Simulation summary

## cobalt disilicide (CoSi$_2$) (space group Fm$\bar{3}$m), one excess In atom, kick-out configuration on an Si site
LAK + defect scattering theory results
remark: not checked against measurements; less reliable, as a host atom has left its site
residual resistivity increase per at.% of defects, dilute limit: 18.0 μΩ cm per at.%

## dissociation of adsorbed SiHCl$_3$ into adsorbed SiHCl$_2$ and adsorbed Cl on the Si-terminated (011) surface of PtSi (b < a < c setting) precovered with 5.1 F per nm², A = 1.58 nm²
r²SCAN+rVV10//rev-vdW-DF2 results
remark: the same calculation in rev-vdW-DF2 missed its lab check on clean surfaces' barriers; the clean surface's value is doubtful
change in apparent activation energy relative to the clean surface, both measured from the gas phase: 1.30 eV

## 2D α-In$_2$Se$_3$-like GaInSSe$_2$ with the bottom-to-top atomic sequence Se-Ga-S-In-Se, reversed form (fourfold metal above) on the polar form's lattice, polar form being the one with its fourfold metal below
DFT (LDA) results
remark: not checked against measurements
VBM relative to the vacuum level above: -5.477 eV
CBM vs. vacuum (top surface): -4.084 eV

## low-cristobalite SiO$_2$(101) carrying 4.9 single (Q³) SiOH groups per 100 Å², reaction O-H* + SiMe4 → O-SiMe3* + CH4 (first ligand exchange), simulation cell of area 1.63 nm²
transition-state theory on HSE06-D3(BJ)//r²SCAN+rVV10 with a ωB97M-V cluster correction results
remark: r2SCAN+rVV10 missed its lab check on barriers
log10 of the rate constant (s⁻¹) for reaction from the adsorbed state at 300 °C: -5.3
log10 of the rate constant (s⁻¹) for reaction from the adsorbed state at 400 °C: -2.9

## bare monoclinic ZrO2(-111), ligand transfer O* + BF3 → O-BF2* + F*, which hands F to a top Zr atom (originally bonded to 6 O), 1.33 nm² cell
r²SCAN+rVV10 results
remark: the saddle covers only a later part of the step
Bader charge of the reacting Zr atom in the activated complex: 2.69 e
Bader charge of the reacting O atom in the activated complex: -1.54 e
Bader charge of the reacting B atom in the activated complex: 2.48 e
Bader charge of the reacting F atom in the activated complex: -0.75 e

## Co (space group Fm-3m), in tension along [100], other stresses relaxed
DFT-PBEsol results
Young's modulus E in the linear elastic regime: 201 GPa

## clean Au(111), ordered monolayer of the sulfonic acid C18H38O3S (R-SO3H → RSO3* + ½ H2, R = octadecyl)
rev-vdW-DF2 results
remark: this kind of calculation missed its lab check; without the herringbone reconstruction
most stable coverage by energy per molecule (among 3.43, 3.92 and 4.58): 4.58 molecules/nm²

## amorphous In-Ga-Zn-O (In:Ga:Zn = 3:2:1), O atom (bonded to 1 In, 1 Ga and 1 Zn at 1.84 to 2.09 Å), quenched sample no. 4, free of defects
DFT-r2SCAN results
remark: such values missed their lab check; a learned potential made the glass; the sign means little, as η is near 1
¹⁷O quadrupolar coupling constant C_Q: 5.21 MHz
quadrupolar asymmetry: 0.93

## MoC (space group P-6m2), dissolved Zn, rich limits set by the pure elements or spontaneous vacancies, ignoring other compounds
PBEsol on r²SCAN geometries results
remark: not checked against measurements
activation energy for interstitial diffusion at equilibrium under Mo-rich conditions, referenced to the most stable site: 4.24 eV
activation energy for interstitial diffusion at equilibrium under C-rich conditions, referenced to the most stable site: 4.69 eV

## 3C-silicon carbide (space group F$\bar{4}$3m), Mn$_{\mathrm{Si}}$ defect, 3C polytype, charge -2, spin 5/2, about Td symmetry, nucleus: C with 3 Si at 1.82 Å and 1 Mn at 2.06 Å, 2.06 Å from the atom with the most spin, mean of 4 alike
PBEsol on HSE06 geometries results
¹³C Fermi contact term a: -5.53 MHz
¹³C anisotropic hyperfine parameter b (A∥ = a + 2b): 1.07 MHz
net spin within the atom's Voronoi cell: 0.055 electrons

## dimolybdenum carbide (Mo$_2$C) (space group Pbcn), vacancy-assisted calcium migration, replacing molybdenum, paired with a molybdenum vacancy, with a < c < b
DFT-r2SCAN results
remark: not checked against measurements
impurity–vacancy binding energy (positive if attractive): 1.31 eV

## bare β-Ga2O3(010), C atom (in C2H5; bonded to 2 H and C, and to Ga of the surface) of reacted GaEt3 (split into C4H10Ga (on O) and C2H5 (on Ga)), coverage 0.73 per nm²
r²SCAN ΔSCF on r²SCAN+rVV10 geometries results
remark: its lab check passed, but had no case like this; the surface is metastable, as it has a lower form; other products may be lower
C 1s binding energy (referenced to the vacuum level of the adsorbate-free surface, calibrated to one measured line): 289.39 eV

## AuAl2 (space group Fm-3m), Sb migration by the vacancy mechanism, on Al's site, paired with a vacancy of Al
DFT-r2SCAN results
remark: not checked against measurements; activation energies built on it missed their lab check
barrier to long-range 3D migration: 1.27 eV
E$_{saddle}$,max (solute hops) − E$_{min}$ (solute–vacancy pair): 1.27 eV

## bare (0001) face of beta-Si$_3$N$_4$, Ti atom (bonded to 4 N, and to N of the surface) of intact adsorbed Ti(NMe2)4, adsorbate coverage of 0.67 per nm²
r²SCAN ΔSCF on r²SCAN+rVV10 geometries results
remark: its lab check passed, but had no case like this; the surface is metastable, as it has a lower form; its calibration, in a metal, may not carry over; at best metastable, as a reacted form is lower; less sure, as electrons probably drifted into a level that the hole pulls down; less sure for a transition metal in a compound
Ti 2p3/2 binding energy (referenced to the vacuum level of the adsorbate-free surface, calibrated to one measured line): 462.61 eV

## borosilicate glass with four B to 15 Si (modelled as Si30B8O72), reaction B-O + H2 → B-H + H-O of one molecule with one B-O bond, at one 1.36 Å bond picked as typical, with the attacked B bonded to 3 O, and the leaving O to 1 B and 1 Si at an angle of 125° to the bond, at the transition state
r²SCAN+rVV10 results
remark: the glass is a bond-switching model; the attacked bond doesn't fully break
imaginary wavenumber ν̃‡ with the spectator glass atoms fixed: 1267 1/cm
d(B–O) between the attacked and leaving atoms: 1.58 Å
B–H distance (attacked atom to the molecule's attacking atom): 1.36 Å
internuclear distance r between the attacking and transferred H atoms of the molecule: 1.09 Å
distance of the transferred hydrogen atom from the leaving oxygen atom: 1.20 Å

## clean Cu(111), Sb atom (in H2Sb; bonded to 2 H, and to 3 Cu of the surface) of reacted SbH3 (split into H2Sb (on Cu) and H (on Cu)), adsorbate coverage of 1.14 per nm²
r²SCAN ΔSCF on r²SCAN+rVV10 geometries results
remark: not checked against measurements; other products may be lower
E$_B$(Sb 3d5/2) + Φ(adsorbate-free surface) − E$_B$(Sb 3d5/2 of Sb bonded to 3 H in gas-phase SbH$_3$): -2.59 eV
initial-state Sb 3d5/2 binding energy shift (vs. Sb bound to 3 H in gaseous SbH$_3$, work function of the adsorbate-free surface added): 0.99 eV
final-state (FS) term of the Sb 3d5/2 CLS (ref. Sb bound to 3 H in SbH$_3$ gas, adsorbate-free surface WF added): -3.58 eV

## wurtzite gallium(III) nitride, F$_{\mathrm{N}}$–Ca$_{\mathrm{Ga}}$ center, charge +1, atom: F with 3 Ga at 2.13 to 2.23 Å and 1 Ca at 2.22 Å, part of the defect
DFT-r2SCAN results
F Bader charge q (ground state): -0.83 e

## SiO$_2$ on Si$_{0.75}$Ge$_{0.25}$(001) pseudomorphic to Si, O vacancy (charge 0; 5.6 Å into the amorphous SiO2 from the interface; nearest its centre are Si at 1.3 Å, Si at 1.3 Å and O at 2.3 Å) in a stack
PBEsol on HSE06 geometries results
remark: atoms' shifts narrowly missed their lab check; one small model of the interface; the alloy is an ordered stand-in
initial-state Si 2p BE shift due to the defect for the atom with the lower of 2 distinct values 3.8 Å from its center: 0.00 eV
initial-state Si 2p core-electron binding energy shift (ΔCEBE) induced by the defect on one atom lying 3.8 Å from its centre, the higher in value of 2 classes at that radius: 0.09 eV
initial-state O 1s binding energy shift due to the defect, for a single atom 3.8 Å from the defect centre: 0.00 eV
initial-state Si 2p binding energy shift due to the defect, for a single atom 3.9 Å from the defect centre: 0.08 eV
initial-state O 1s binding energy shift due to the defect, for a single atom 3.9 Å from the defect centre: 0.02 eV
initial-state O 1s binding energy shift due to the defect, for a single atom 4.0 Å from the defect centre: -0.01 eV

## heavily Ti-doped Si$_3$Ge (P-4m2) with 2.08% substitution on the Si sublattice (7.5×10²⁰ cm⁻³), ordered alloy, periodic array of neutral dopants, site beside 2 Si and 2 Ge, at the undoped r2SCAN lattice, no spin-orbit coupling
LAK on r²SCAN geometries results
remark: not checked against measurements
energy of the conduction valley at 0.33 along Γ→Z above the CBM, undoped host: 0.156 eV

## non-crystalline In$_2$O$_3$, O atom (bonded to 3 In; 2.82 Å from the defect) at an O vacancy (charge +2; the missing O was bonded to 4 In; nearest metals In at 2.2 Å, In at 2.6 Å, In at 2.7 Å, In at 2.8 Å and In at 3.6 Å)
DFT-r2SCAN results
remark: such values missed their lab check; a learned potential made the glass; includes a lasting rearrangement of the glass
¹⁷O quadrupolar coupling constant C_Q: 6.58 MHz
quadrupolar asymmetry: 0.43

## wurtzite zinc(II) oxide, S$_{\mathrm{O}}$–Cu$_{\mathrm{Zn}}$ center, defect charge +2, C1 point symmetry
PBEsol at r²SCAN's lattice results
sulfur–oxygen bond distance in the defect center: 1.658 Å

## an N vacancy near the interface of Si3N4 on Si(111), 2.4 Å into the amorphous Si3N4 from interface 1, at a site bonded to 3 Si
DFT-r2SCAN results
remark: one site in one model; one charge is only metastable; the same calculation in HSE06 missed its lab check
defect level (+1/0) above E$_V$ of silicon: 2.13 eV

## tetragonal SrTiO3 (space group I4/mcm), Tc on Ti's site, charge +1, spin 1, about C1 symmetry, nucleus: O with 1 Tc at 1.94 Å, 1 Ti at 2.02 Å and 2 Sr at 2.69 to 2.74 Å, 1.94 Å from the atom with the most spin
DFT-HSE06 results
remark: some of the distortion may be the host's own
smallest-magnitude principal value of the ¹⁷O hyperfine tensor: 3.65 MHz
oxygen-17 hyperfine interaction tensor eigenvalue with the middle absolute value: 6.39 MHz
¹⁷O principal hyperfine coupling constant (largest in magnitude): -12.2 MHz
core correction A$_{1c}$ to the ¹⁷O Fermi-contact hyperfine coupling: 2.88 MHz

## In–P bond cleavage in In(OH)$_2$(H$_2$O)-PH$_2$ (a cluster model of InP) by OH⁻ in aqueous solution, with 6 extra water molecules treated explicitly, 1 mol L⁻¹ etchant, via hydrolysis
r²SCAN-D4/SMD//B3LYP-D4 results
remark: this method missed its lab check; includes the metal's uptake of water; the metal may hold too few waters
reactant-complex free energy at 25 °C, referenced to the free reactants: -52.5 kJ mol⁻¹
ΔG(TS1) relative to the separated reactants, In-P bond breaking, 25 °C: 45.2 kJ mol⁻¹
Gibbs energy of the intermediate with respect to the separated reactants at 25 °C, broken-bond species with no new non-water group on the metal: 30.8 kJ mol⁻¹
ΔG of TS2 vs. separated reactants (H transfer, 25 °C): 26.2 kJ mol⁻¹
free energy of the product complex with respect to the isolated reactants at 25 °C: -14.4 kJ mol⁻¹